Calculated properties

orthorhombic HfP2S6 (Fdd2), -0.5% biaxial strain in the (001) plane
functional: PBEsol
remark: doubtful
mean electron effective mass: 1.73 m_e

monoclinic BiTaSe4 (C2/c)
functional: PET-MAD-S 1.6 (machine-learned potential)
remark: doubtful: it relaxed to a cell whose proportions differ from the given one's by over 8%; without LO-TO splitting
highest zone-center phonon frequency: 251 cm-1

cubic Sr2TiSnO6 (Fm-3m), +2% uniaxial strain along [110]
functional: rigid-ion Morse (force field)
volume: 12.9 Å³/atom

wurtzite AlP (P6_3mc)
functional: RPBE
volume: 21.3 Å³/atom

rhombohedral Pb2ZrTiO6 (R3m), +1% biaxial strain in the (0001) plane
functional: r2SCAN
hole mass (harmonic mean over directions): 0.680 m_e
energy relative to the unstrained cell: 2.498 meV/atom
mean in-plane stress, positive in tension: 2.934 GPa

RuNiGe4 (R-3m), +3% biaxial strain in the (11-20) plane
functional: PBEsol
strain normal to the (11-20) plane: -4.324 %

Hf3TaS3Se5, 2D sheet, +0.5% biaxial strain in its plane
functional: revPBE
density of states within about 0.2 eV of the Fermi level: 0.285 states/eV per atom

antiperovskite Co3InN, +2% uniaxial strain along [111]
functional: PBE
volume: 11.5 Å³/atom